| formula | case | method | remark | result |
|---|---|---|---|---|
| interstitial Cu near the interface of amorphous Al2O3 on amorphous InGaZnO4 | 1.2 Å into the amorphous InGaZnO4 from interface 1, bonded to 4 O at charge +3, bonded to 3 O at charge +1 | DFT (r2SCAN) | one site in one model; one charge is only metastable; the glass itself may hold the carrier; not converged with the cell's size | trap energy ET − EV for the +3/+2 transition, with respect to the a-InGaZnO₄ valence band -0.26 eV |
| N replacing O, plus added F, near the interface of an amorphous SiO₂ layer on amorphous InGaZnO₄ | within non-crystalline InGaZnO₄, 1.3 Å from interface no. 1 | TASK | one site in one model; one charge is only metastable; includes a wider rearrangement of the stack; an unsure charge correction; its depth differs with its charge; the same calculation in HSE06 missed its lab check | trap energy ET − EV for the +5/+4 transition, with respect to the a-InGaZnO₄ valence band -1.64 eV |
| C replacing O, plus added H, near the interface of an amorphous HfO₂ layer on amorphous InGaZnO₄ | within non-crystalline InGaZnO₄, 1.0 Å from interface no. 2 | HISS | one site in one model; one charge is only metastable; the passivant doesn't stay bonded at the defect; includes a wider rearrangement of the stack; an unsure charge correction; the same calculation in HSE06 missed its lab check | trap energy ET − EV for the +5/+4 transition, with respect to the a-InGaZnO₄ valence band 4.78 eV |